At the RPBE level, Re_2 cluster on the clean distorted cubic TaN(100) surface (most stable cluster geometry obtained, surface reaction not included) (remark: the same calculation in r2SCAN+rVV10 missed its lab check; rests on an intact structure that is metastable against reacting with the surface; a soft, vacancy-free slab, unlike the real crystal) shows a −E_form per atom of the adsorbed cluster, relative to isolated adatoms (positive = stable) of 0.68 eV, a detachment energy of one atom to an isolated adatom of 1.37 eV, an energy per metal atom referenced to the bulk phase of the metal of 2.85 eV and a binding energy per atom relative to free atoms (positive = bound) of 4.19 eV.

At the rev-vdW-DF2 level, Ta_3 on β-Si3N4(10-10) (4.5 NH2 nm⁻² and 4.5 NH nm⁻²) (most stable cluster geometry obtained, surface reaction not included) (remark: the same calculation in r2SCAN+rVV10 missed its lab check; rests on an intact structure that is metastable against reacting with the surface; the flat form isn't level) shows a −E_form per atom of the adsorbed cluster, relative to isolated adatoms (positive = stable) of 2.85 eV, an energy per metal atom referenced to the bulk phase of the metal of 3.59 eV and a binding energy per atom relative to free atoms (positive = bound) of 4.67 eV.

At the RPBE level, manganese cluster containing 5 atoms, supported on aluminum(111) (most stable cluster geometry obtained, surface reaction not included) (remark: the same calculation in r2SCAN+rVV10 missed its lab check; rests on an intact structure that is metastable against reacting with the surface) shows a −E_form per atom of the adsorbed cluster, relative to isolated adatoms (positive = stable) of 0.57 eV, a detachment energy of one atom to an isolated adatom of 0.82 eV, a binding energy per atom relative to free atoms (positive = bound) of 2.42 eV and an energy cost of dividing into two surface-bound clusters with 3 and 2 atoms of 0.91 eV.

At the DFT (PBEsol) level, Zn4 cluster adsorbed on clean GaN(10-10) (most stable cluster geometry obtained, surface reaction not included) (remark: the same calculation in r2SCAN+rVV10 missed its lab check) shows a −E_form per atom of the adsorbed cluster, relative to isolated adatoms (positive = stable) of 0.17 eV, a detachment energy of one atom to an isolated adatom of 0.46 eV, an energy per metal atom referenced to the bulk phase of the metal of 0.39 eV, a binding energy per atom relative to free atoms (positive = bound) of 1.19 eV and an energy cost of dividing into two surface-bound clusters with 2 and 2 atoms of 0.63 eV.